DFT results

rev-vdW-DF2 gives Al(C₂H₅)₃F(ads) → Al(C₂H₅)₃(ads) + F(ads) on Al-terminated D023-ZrAl₃(110) (remark: further bonds break past the saddle) an aluminum-fluorine distance in the activated complex (bond being broken) of 3.18 angstrom, a magnitude of the imaginary vibrational wavenumber at the saddle point, slab kept rigid of 40 1/cm, a q_Bader(ads) at the TS of -1.06 e and an E_ZPE(TS) − E_ZPE(IS) of -0.03 eV.